Simulation summary

v2-sregTM run on tetragonal Sb₂Te₃ [No. 109] finished: D(E) averaged from about 0.2 eV below to about 0.2 eV above EF = 0.142 states/eV per atom
r2SCAN run on monoclinic InB₃N₂As₂ [No. 8], under an applied pressure of 3 GPa finished: D(E) averaged from about 0.2 eV below to about 0.2 eV above EF = 0.199 states/eV per atom
PBEsol run on orthorhombic CaCd [No. 62] finished: D(E) averaged from about 0.2 eV below to about 0.2 eV above EF = 0.825 states/eV per atom, shear modulus (VRH average) = 13.01 GPa, polycrystalline Young's modulus (Hill) = 34.39 GPa, Poisson's ratio from the Hill-averaged bulk and shear moduli = 0.321, longitudinal wave velocity of the polycrystalline aggregate = 3.342 km/s, isotropic aggregate VS = 1.714 km/s
PBEsol run on Heusler MnCo₂Ge, biaxially strained by -0.8% in the (001) plane finished: D(E) averaged from about 0.2 eV below to about 0.2 eV above EF = 0.315 states/eV per atom, average vF = 5.085 10⁵ m/s, DOS spin polarization near EF = 96.40 %, maximum local spin moment = 2.986 μ_B, strain energy = 1.307 meV/atom, mean in-plane stress σ∥ (positive = tensile) = -2.195 GPa [lab value: unstrained MnCo2Ge (Fm-3m): ordered moment 3.61 μB (for Mn, spin moment, neutron scattering)]
LDA run on tetragonal Mg₄CoCu₃ [No. 123] finished: D(E) averaged from about 0.2 eV below to about 0.2 eV above EF = 0.498 states/eV per atom, DOS spin polarization near EF = -21.55 %, maximum local spin moment = 0.771 μ_B
r2SCAN run on FeIr3Ga2 [P4/mmm], +2% biaxial strain in the (110) plane, other dimensions held finished: D(E) averaged from about 0.2 eV below to about 0.2 eV above EF = 0.300 states/eV per atom, DOS spin polarization near EF = -28.92 %, maximum local spin moment = 3.384 μ_B
rVV10 run on monoclinic TaTi₂S₂Se₄ [No. 8], -1.5% (001) biaxial strain, out-of-plane dimension fixed finished: D(E) averaged from about 0.2 eV below to about 0.2 eV above EF = 0.454 states/eV per atom, strain energy = 4.465 meV/atom, mean in-plane stress σ∥ (positive = tensile) = -2.304 GPa
optB88-vdW run on cubic CrMo₃ [No. 225], under an applied pressure of 5 GPa finished: D(E) averaged from about 0.2 eV below to about 0.2 eV above EF = 0.607 states/eV per atom, shear modulus (VRH average) = 116.6 GPa, polycrystalline Young's modulus (Hill) = 306.4 GPa, elastic stiffness constant C11 = 482.8 GPa, elastic stiffness constant C12 = 171.2 GPa, elastic stiffness constant C44 = 95.83 GPa
r2SCAN run on tetragonal ZrAgGe [No. 129] finished: D(E) averaged from about 0.2 eV below to about 0.2 eV above EF = 0.351 states/eV per atom
PBEsol run on trigonal Ru₂BiO₆ [No. 162], +3% (0001) biaxial strain, out-of-plane dimension fixed (remark: doubtful: the average over energy may be far from the value at the Fermi level itself, and can even change the other way) finished: D(E) averaged from about 0.2 eV below to about 0.2 eV above EF = 0.765 states/eV per atom
rMS-RPBEl run on tetragonal Zr₂Si [No. 140], uniaxially strained by +1.5% along [001] finished: D(E) averaged from about 0.2 eV below to about 0.2 eV above EF = 0.571 states/eV per atom, strain energy = 2.831 meV/atom, tension-positive uniaxial stress = 2.916 GPa
r2SCAN+SOC run on orthorhombic ordered Sn₀.₆Si₀.₁Ge₀.₃ [No. 44], under an applied pressure of 2 GPa finished: D(E) averaged from about 0.2 eV below to about 0.2 eV above EF = 0.062 states/eV per atom
MS-PBEl run on Mn2Co3Ge [P-3m1], at 6 GPa finished: D(E) averaged from about 0.2 eV below to about 0.2 eV above EF = 0.329 states/eV per atom, DOS spin polarization near EF = 99.12 %, maximum local spin moment = 3.033 μ_B
PBEsol run on hexagonal Zr₆IrSb₂ [No. 189] finished: D(E) averaged from about 0.2 eV below to about 0.2 eV above EF = 0.764 states/eV per atom
optB88-vdW run on TaMoS2Se2 [R3m] finished: D(E) averaged from about 0.2 eV below to about 0.2 eV above EF = 0.452 states/eV per atom
PBEsol run on tetragonal La₂Bi [No. 139] finished: D(E) averaged from about 0.2 eV below to about 0.2 eV above EF = 1.387 states/eV per atom
TM run on tetragonal Rh₈Co [No. 139], under an applied pressure of 8 GPa finished: D(E) averaged from about 0.2 eV below to about 0.2 eV above EF = 1.348 states/eV per atom, DOS spin polarization near EF = 11.16 %, maximum local spin moment = 1.383 μ_B
AM05 run on V4Cr [R-3m], -3% uniaxial strain along [0001] finished: D(E) averaged from about 0.2 eV below to about 0.2 eV above EF = 1.464 states/eV per atom
PBEsol+SOC run on YbMn2Sn2 [I4/mmm], on the lattice of YbMn2Ge2 (remark: 4f moments left out) finished: D(E) averaged from about 0.2 eV below to about 0.2 eV above EF = 0.608 states/eV per atom, maximum local spin moment = 1.977 μ_B, maximum absolute local orbital moment = 0.018 μ_B
SCAN run on Zr2PtCo3Si4 [P-4m2] finished: D(E) averaged from about 0.2 eV below to about 0.2 eV above EF = 0.438 states/eV per atom
SOGGA run on MoCu5 [Cmmm] finished: D(E) averaged from about 0.2 eV below to about 0.2 eV above EF = 0.524 states/eV per atom
r2SCAN+rVV10 run on tetragonal MnFe₂Ni [No. 123] finished: D(E) averaged from about 0.2 eV below to about 0.2 eV above EF = 0.638 states/eV per atom, average vF = 3.474 10⁵ m/s, DOS spin polarization near EF = -51.44 %, maximum local spin moment = 3.491 μ_B
LDA run on tetragonal Ti₂NbGe₂ [No. 127] finished: D(E) averaged from about 0.2 eV below to about 0.2 eV above EF = 0.525 states/eV per atom
PBEsol run on orthorhombic AgAu₅In₂ [No. 25], constrained to the CoAu₅In₂ lattice finished: D(E) averaged from about 0.2 eV below to about 0.2 eV above EF = 0.301 states/eV per atom
r2SCAN-L run on hexagonal Nb₅Ta [No. 189] finished: D(E) averaged from about 0.2 eV below to about 0.2 eV above EF = 1.393 states/eV per atom
rMGGAC run on Cd4SnTe5 [I4/mmm] finished: D(E) averaged from about 0.2 eV below to about 0.2 eV above EF = 0.177 states/eV per atom
LDA run on tetragonal CaAg₆Ge₂ [No. 123], biaxially strained by +1% in the (001) plane finished: D(E) averaged from about 0.2 eV below to about 0.2 eV above EF = 0.286 states/eV per atom
r2SCAN+rVV10 run on TaPt2Se3Te3 [P3m1] finished: D(E) averaged from about 0.2 eV below to about 0.2 eV above EF = 0.425 states/eV per atom
r2SCAN run on rhombohedral ordered Sn₀.₅Ge₀.₂₅Si₀.₂₅ [No. 166], biaxially strained by +2.4% in the (112̄0) plane finished: D(E) averaged from about 0.2 eV below to about 0.2 eV above EF = 0.121 states/eV per atom, mean in-plane stress σ∥ (positive = tensile) = 2.620 GPa
r2SCAN run on hexagonal Zr₄SnC₂Se [No. 187], -2.25% (0001) biaxial strain, out-of-plane dimension fixed finished: D(E) averaged from about 0.2 eV below to about 0.2 eV above EF = 0.325 states/eV per atom, strain energy = 19.01 meV/atom, mean in-plane stress σ∥ (positive = tensile) = -8.187 GPa
vdW-DF run on Cd2Hg3S3Se2 [R-3m] finished: D(E) averaged from about 0.2 eV below to about 0.2 eV above EF = 0.344 states/eV per atom
r2SCAN run on Nb2AlN [P63/mmc], +2.4% biaxial strain in the (10-10) plane finished: D(E) averaged from about 0.2 eV below to about 0.2 eV above EF = 0.280 states/eV per atom, strain energy = 17.87 meV/atom, mean in-plane stress σ∥ (positive = tensile) = 7.834 GPa